compound, space group, case, theory, remark, result
Ti2WIn, "P4/mmm, #123", "V_Ti^0 defect, calculated in a cell of 32 atoms", HSE12, -, density of states within about 0.4 eV of the Fermi level 0.397 states/eV per atom
Zr2V3Ru, "P63/mmc, #194", "Hf_Zr defect, on 1 of 12 sublattice sites", DFT (PBEsol), -, density of states within about 0.4 eV of the Fermi level 1.035 states/eV per atom
LiTiAlGa, "Pmm2, #25", -, HISS, -, density of states within about 0.4 eV of the Fermi level 0.239 states/eV per atom
TaWMo2, P4/mmm, "neutral Ta vacancy, 32-atom cell", DFT (PBEsol), -, density of states within about 0.4 eV of the Fermi level 0.640 states/eV per atom
A15 Ta3Sn, -, "Ni_Sn defect, on 1 of 8 sublattice sites", DFT (PBEsol), -, density of states within about 0.4 eV of the Fermi level 1.057 states/eV per atom
RhCoAl2, "Fm-3m, #225", "Ru_Co defect, on 1 of 8 sublattice sites", HISS, -, density of states within about 0.4 eV of the Fermi level 0.153 states/eV per atom
Ca2MnPd3As4, "P-4m2, #115", "Zr_Ca defect, on 1 of 8 sublattice sites", DFT (PBEsol), -, density of states within about 0.4 eV of the Fermi level 0.469 states/eV per atom; spin polarisation near the Fermi level -1.49 %; largest spin moment on one atom 3.465 μB
Ba4Rh2AuZn, "P-6m2, #187", -, HSE12s, -, density of states within about 0.4 eV of the Fermi level 0.663 states/eV per atom
La6AuAg, "C2/m, #12", "Cu_Ag defect, on 1 of 4 sublattice sites", DFT (PBEsol), -, density of states within about 0.4 eV of the Fermi level 1.175 states/eV per atom
ScCu3Ga2, P63/mmc, -, hybrid DFT (HSE06), -, density of states within about 0.4 eV of the Fermi level 0.293 states/eV per atom
ditungsten nitride, "P63/mmc, #194", "V_N^0 defect, calculated in a cell of 24 atoms", DFT (r2SCAN), -, density of states within about 0.4 eV of the Fermi level 0.627 states/eV per atom
Hf4PdGa, "P4/mcc, #124", -, DFT (r2SCAN), -, density of states within about 0.4 eV of the Fermi level 0.958 states/eV per atom
AgAl5, "P4/mmm, #123", "H_i^0 defect, calculated in a cell of 24 atoms", TPSS, doubtful, density of states within about 0.4 eV of the Fermi level 0.338 states/eV per atom
LaAl3Si, "I4mm, #107", -, vdW-DF-cx, -, density of states within about 0.4 eV of the Fermi level 0.467 states/eV per atom
Sc3Pt2Au, "P4/mmm, #123", "Sc_Pt^0 defect, calculated in a cell of 24 atoms", AM05, "doubtful: the average over energy may be far from the value at the Fermi level itself, and can even change the other way", density of states within about 0.4 eV of the Fermi level 0.771 states/eV per atom
CaMg4Sn3, "P4/mmm, #123", "Cd_Mg defect, Cd doping level: 25%", MS-PBEl, -, density of states within about 0.4 eV of the Fermi level 0.292 states/eV per atom
TiPt3Si3Ge, "Pm, #6", -, hybrid DFT (HSE06), -, density of states within about 0.4 eV of the Fermi level 0.365 states/eV per atom
Hf2CrSi2, "P4/mbm, #127", -, hybrid DFT (HSE06), -, density of states within about 0.4 eV of the Fermi level 0.308 states/eV per atom
CaIrNiP2, "I-4m2, #119", "C_P defect, on 1 of 10 sublattice sites", hybrid DFT (HSE06), -, density of states within about 0.4 eV of the Fermi level 0.294 states/eV per atom
Fe2TlS2, "I4/mmm, #139", "Co_Fe defect, on 1 of 10 sublattice sites", hybrid DFT (HSE06), -, density of states within about 0.4 eV of the Fermi level 0.303 states/eV per atom
Sr2ScIr4Ge3, "P-4m2, #115", "Sc_Ir^0 defect (site 1 of 3), calculated in a cell of 30 atoms", rMS-RPBEl, -, density of states within about 0.4 eV of the Fermi level 0.486 states/eV per atom
BaLa2Se3, "P-3m1, #164", "La_Ba^0 defect, calculated in a cell of 24 atoms", DFT (r2SCAN), -, density of states within about 0.4 eV of the Fermi level 0.542 states/eV per atom
Nb6WIr, "Amm2, #38", -, hybrid DFT (HSE06), -, density of states within about 0.4 eV of the Fermi level 0.588 states/eV per atom
WPd4Au, "Pmmm, #47", "Li_Pd defect (next to 4 Au, 7 Pd and 1 W), on 1 of 24 sublattice sites", HSE12s, -, density of states within about 0.4 eV of the Fermi level 0.408 states/eV per atom
HfRhGe, "P31m, #157", "Ga_Ge defect (next to 3 Hf and 6 Rh), on 1 of 9 sublattice sites", DFT (PBEsol), -, density of states within about 0.4 eV of the Fermi level 0.585 states/eV per atom
CrPd6Sn, "P4/mmm, #123", -, DFT (PBEsol), -, density of states within about 0.4 eV of the Fermi level 0.913 states/eV per atom; spin polarisation near the Fermi level 46.19 %; largest spin moment on one atom 2.835 μB
HfTiNi2Cu2Ga2, "P-4m2, #115", -, rev-vdW-DF2, -, density of states within about 0.4 eV of the Fermi level 0.450 states/eV per atom
TaSn2S3Se3, "P3m1, #156", "V_Ta^0 defect, calculated in a cell of 36 atoms", r2SCAN+D3(BJ), -, density of states within about 0.4 eV of the Fermi level 0.164 states/eV per atom
Mn3AlB4, Pmmm, "C substituting for B (8-fold site), 1 in 16", DFT (r2SCAN), "doubtful: the cells may be in different spin or electronic states, so their differences needn't come from the stated change", density of states within about 0.4 eV of the Fermi level 0.463 states/eV per atom; spin polarisation near the Fermi level -36.37 %; net spin moment of the cell 27.76 μB; largest spin moment on one atom 2.561 μB
MgNi3B, "Pm-3m, #221", -, HISS, "doubtful: the average over energy may be far from the value at the Fermi level itself, and can even change the other way", density of states within about 0.4 eV of the Fermi level 0.435 states/eV per atom
La2SbTe3, P4/nmm, -, AM05, -, density of states within about 0.4 eV of the Fermi level 0.207 states/eV per atom
ordered Ba0.5Sr0.25Ca0.25, "F-43m, #216", "Cd_Ca defect, on 1 of 8 sublattice sites", vdW-DF3-opt2, -, density of states within about 0.4 eV of the Fermi level 1.484 states/eV per atom